Calculated properties

Al,Y-codoped polar orthorhombic (Pca2_1) Hf0.5Zr0.5O2 with Al on 6.25% and Y on 6.25% of the cation sites and compensating vacancies on 3.12% of the O sites, stress-free, one quasi-random Hf14Zr14Al2Y2O62 cell, single domain, axis 1 the long one and 3 along the polarization as counted from fluorite
functional: r2SCAN+rVV10
remark: not checked against measurements
piezoelectric constant e33: -1.85 C/m²
piezoelectric constant e31: -0.53 C/m²
piezoelectric constant e32: -1.59 C/m²
piezoelectric constant e15: -0.26 C/m²
piezoelectric constant e24: 1.14 C/m²